Calculations on the Ta-Ir-Al compound TaIrAl (Imma, orthorhombic) with HSE06 hybrid DFT yield an electronic density of states near the Fermi level (within about 0.2 eV) of 0.610 states/eV per atom.

With WC, we obtain for TiNbN2 (I41/amd) an electronic density of states near the Fermi level (within about 0.2 eV) of 0.455 states/eV per atom.

With DFT (PBEsol), we obtain for the lanthanum indium silicide La2InSi2 (Immm, orthorhombic) an electronic density of states near the Fermi level (within about 0.2 eV) of 0.686 states/eV per atom, a Voigt–Reuss–Hill shear modulus of 43.60 GPa, a Hill-averaged Young's modulus of 108.8 GPa, an intraband plasma frequency ωp (isotropic average) of 3.387 eV, a ρ0λ averaged over transport directions of 20.34 10⁻¹⁶ Ω m² and a Poisson's ratio (Voigt–Reuss–Hill average) of 0.248.

With HSEsol, we obtain for the zirconium molybdenum nickel silicide ZrMoNiSi3 (Amm2, orthorhombic) (on the lattice of ZrHfNiSi3) an electronic density of states near the Fermi level (within about 0.2 eV) of 0.335 states/eV per atom.